{"formula": "ordered Hf0.5Zr0.5O2", "sg": "Pc", "case": "Sc_Hf–Y_Zr, ordered alloy, lowest-energy configuration for each charge state", "xc": "DD-r2SCAN", "remark": "the pair may not be bound; not checked against measurements", "relaxation volume (charge -2, Fermi level at the valence band top) [Å³]": 8.1, "relaxation volume (charge -2, Fermi level at the conduction band bottom) [Å³]": 3.7, "slope of the formation energy with tensile biaxial strain in the (001) plane (charge -2, Fermi level at the valence band top) [meV/%]": -132, "slope of the formation energy with tensile strain under uniaxial stress along [100] (charge -2, Fermi level at the valence band top) [meV/%]": 13}
{"formula": "amorphous In-Ga-Zn oxide (In:Ga:Zn = 5:1:6)", "case": "O atom (bonded to 2 In and 1 Zn; 3.18 Å from the defect) at interstitial H (charge -1; as H on metal; nearest metals Zn at 1.6 Å, Zn at 1.7 Å, In at 3.1 Å, In at 3.4 Å and Zn at 3.4 Å)", "xc": "DFT-r2SCAN", "remark": "such values missed their lab check; a learned potential made the glass; usually not the lowest form at this charge; includes a lasting rearrangement of the glass", "quadrupole coupling C_Q of ¹⁷O [MHz]": 4.33, "field-gradient asymmetry η": 0.63}
{"formula": "trimolybdenum silicide (Mo3Si)", "sg": "Pm-3n", "case": "vacancy-mediated platinum diffusion, Mo-site species + V_Mo pair, chemical-potential range cut off by elemental precipitation or spontaneous vacancies, stability against other compounds not imposed", "xc": "optB86b-vdW on r2SCAN geometries", "remark": "the same calculation in r2SCAN missed its lab check; an upper bound; diffusion in real samples may be far faster", "activation energy of diffusion with equilibrium vacancies (Mo-rich) [eV]": 3.79, "activation energy of diffusion with equilibrium vacancies (Si-rich) [eV]": 3.38}
{"formula": "polar orthorhombic (Pca21) Hf0.5Zr0.5O2 with Ge on 6.25% of the cation sites and Ti on 6.25% of the cation sites", "case": "stress-free, one quasi-random Hf14Zr14Ge2Ti2O64 cell, uniform polarization reversal with the polar and spacer layers swapping roles", "xc": "r2SCAN+rVV10", "remark": "not checked against measurements; another path to the same state is lower", "switching barrier [meV per formula unit]": 34.5}